compound & symmetry & system & functional & result & measured \\
\hline
SmCoO₃ & Pnma & - & DFT-r2SCAN & formation energy per atom -2.56 eV/atom & - \\
Na3As-type Na₃Sb & - & - & r²SCAN+rVV10 & formation energy per atom -0.56 eV/atom & formation enthalpy -0.5687 eV/atom (298 K) \\
K₄CaI₆ & R3̄c & - & r²SCAN+rVV10 & STH binding energy 0.68 eV; position of the hole polaron level relative to the valence band edge 1.86 eV & - \\
Ba₅Si₃ (112) & I4/mcm & - & r²SCAN+rVV10 & workfunction 2.00 eV & - \\
Ca₂OsIr & Fm3̄m & spin polarization neglected & r²SCAN+rVV10 & formation energy per atom 0.54 eV/atom & - \\
Mg2GeSe4 & Pnma & - & DFT-HSE06 & calculated energy gap 2.41 eV & band gap 2.02 eV (orthorhombic, single crystal) \\
AgCdInS₃ & P1 & - & DFT-r2SCAN & formation energy per atom -0.64 eV/atom & - \\
scheelite-type ZrSiO₄ & - & - & DFT-r2SCAN & formation energy per atom -3.35 eV/atom & ZrSiO4 (phase not stated): formation enthalpy -2036 kJ/mol, or -3.517 eV/atom (298 K) \\
Ra₅Sc₄O₁₁ & Pc & spin polarization neglected & DFT-r2SCAN & ρ 6.96 g/cm^3; cohesive energy Ec 5.96 eV/atom & - \\
Ta₂Ni₃Si Laves phase & - & - & DFT-r2SCAN & net magnetization 0.48 μB/atom & - \\
SmCdSn & Pnma & - & DFT-r2SCAN & formation energy per atom -0.61 eV/atom & - \\
MoS2: monolayer MoS2 with 3 O and 1 Si added, structure 586f2e & - & - & DFT-r2SCAN & E − E_start -0.89 eV & - \\